First-principles data

Formula & Symmetry & System & Theory & Remark & Result \\
\hline
monoclinic HfO$_{2}$(001) film on an amorphous SiO$_{2}$ substrate & - & O atom (bonded to 1 Si at 1.61 Å and 2 Hf at 2.20 to 2.34 Å; 4.7 Å from the defect's centre; 0.2 Å into the monoclinic HfO2 from the interface) at an O vacancy with 2 La in place of 2 Hf beside it (charge -2; 1.0 Å into the monoclinic HfO2 from the interface) in a stack & HSE06 ΔSCF & atoms' shifts narrowly missed their lab check; one small model of the interface; includes a wider rearrangement of the stack & core-level O 1s binding-energy shift (relative to the same atom without the defect) -0.41 eV \\
interstitial H2O (molecular or as 2 OH) in a-In-Ga-Zn-O with In:Ga:Zn = 1:3:2 & - & mean across sites adjacent to voids & HSE06 (relaxed in HSE06) & a learned potential made the glass; not checked against measurements, and a related check on crystals missed & energy as two hydroxyls less that as the whole molecule -0.49 eV \\
amorphous HfO$_{2}$ surface bearing 6.7 OH groups per nm² & - & PH3 adsorbed, 1.19 nm² of surface per supercell & transition-state theory on optB88-vdW//r²SCAN+rVV10 & not checked against measurements; one patch of a glass that a learned potential made & Arrhenius activation energy of molecular desorption (250 °C) 0.48 eV; log10 of the rate constant of molecular desorption in s⁻¹ (150 °C) 9.1; log10 of the rate constant of molecular desorption in s⁻¹ (250 °C) 10.2; log10 of the rate constant of molecular desorption in s⁻¹ (350 °C) 11.0; log10 of the rate constant of molecular desorption in s⁻¹ (450 °C) 11.5 \\
gas-phase reaction SiH3Cl → SiH3 + Cl & - & - & RPBE//PBE0-D3(BJ) & not checked against measurements & reaction enthalpy at 298 K 420.2 kJ/mol \\
elementary step BCl(ads) + H(ads) → HCl(ads) + B(ads) on Mo(321) & - & - & harmonic transition-state theory on rev-vdW-DF2 & this method missed its lab check on barriers; only an estimate, as no saddle converged & log10 of the forward rate constant in s⁻¹ (200 °C, per site at unit coverages) -17.1; log10 of the forward rate constant in s⁻¹ (300 °C, per site at unit coverages) -11.7; log10 of the forward rate constant in s⁻¹ (400 °C, per site at unit coverages) -7.9; log10 of the backward rate constant in s⁻¹ (300 °C, per site at unit coverages) 5.3 \\
aqueous cleavage of the Si-O bond of Si(CH2Cl)(OH)2-OSiH3 (a cluster model of a low-k film or a silane's monolayer) by H3PO4 & - & associative pathway, 3 additional explicit waters, etchant concentration 1 mol/L & B3LYP-D4/C-PCM & this method missed its lab check & Gibbs energy rise at 25 °C (between the two points that set ωB97M-V's barrier) 74.7 kJ/mol \\
gaseous SnH(OH)3 & - & name: hydridotrihydroxotin & binary-encounter-Bethe (BEB) theory on Hartree-Fock orbitals with an ωB97M-V threshold & not checked against measurements & total electron-impact ionization cross section at 12 eV 0.0488 Å²; total electron-impact ionization cross section at 15 eV 0.513 Å²; total electron-impact ionization cross section at 20 eV 2.19 Å²; total electron-impact ionization cross section at 30 eV 5.05 Å²; total electron-impact ionization cross section at 50 eV 7.67 Å²; total electron-impact ionization cross section at 70 eV 8.52 Å² \\
CaTiO$_{3}$ perovskite (1 Ca_Ti + 1 O vacancy per 8 f.u.) & - & most stable configuration found, fully relaxed, P1 symmetry, pseudocubic a ≤ b ≤ c & r²SCAN+rVV10 & not checked against measurements & lattice constant a 3.839 Å; lattice constant b 3.843 Å; lattice constant c 3.872 Å; volume per formula unit 57.11 Å³; mean bond angle at the anions that join octahedra 152.1 degrees; largest deviation of a cell angle from 90° 1.4 degrees \\
B1 Pd2 & Pnnm & single-crystalline, (110) top surface, I ∥ [001], specularity parameter p = 0 at all surfaces & r²SCAN + a Boltzmann size-effect model & not checked against measurements; its bulk resistivity comes from a calculation that missed its lab check & thin-film resistivity at 295 K (5 nm thick) 52.4 μΩ cm; thin-film resistivity at 295 K (10 nm thick) 37.5 μΩ cm; thin-film resistivity at 295 K (20 nm thick) 29.8 μΩ cm \\
intermediate of the gas-phase ligand exchange Nb((CH3)3CN)(N(CH3)2)3 + BH3 → NbH((CH3)3CN)(N(CH3)2)2 + BH2N(CH3)2 & - & 2S+1 = 1, both reactant-side and product-side bonds present & ωB97M-V//ωB97X-D3(BJ) & not checked against measurements & enthalpy at 298 K relative to the separated reactants -193.4 kJ/mol \\
anatase TiO2 with 2 Bi for Ti and 1 O vacancy in 16 formula units & - & lowest arrangement found, stress-free & r²SCAN+rVV10 & this method missed its lab check; the rutile cell can't hold a distortion that may lower it; the anatase cell is partly reconstructed; these methods wrongly put other TiO2 phases below rutile & energy relative to the rutile phase -1.6 meV per formula unit \\
an extra Ni atom in amorphous CaMgSi2O6 & - & charge 0, mean over cells' lowest sites & DFT-r2SCAN & not checked against measurements; a learned potential made the glass & solution energy (against bulk Ni) 2.16 eV; solution energy (against a free Ni atom) -2.43 eV \\